Simulation summary

low quartz (SiO2), iridium interstitial (Ir_i), charge 0, spin 1/2, about C1 symmetry by r2SCAN on HSE06 geometries → net spin on all the Ir atoms 0.87 electrons, net spin on all the O atoms 0.14 electrons, net spin on all the Si atoms -0.01 electrons